Computed values

GaAl4As4Sb (space group R3m, No. 160), (11-20)-oriented surface, d_slab = 8.2 Å by DFT-PBE → electron affinity (EA) 4.20 eV
ThCoSi3 (space group I4mm), (100) surface, 8.3 Å film by DFT-r2SCAN → average nearest-neighbor distance 2.398 angstrom, slab thickness between the outermost nuclei 6.410 angstrom, minimum interatomic distance 2.166 angstrom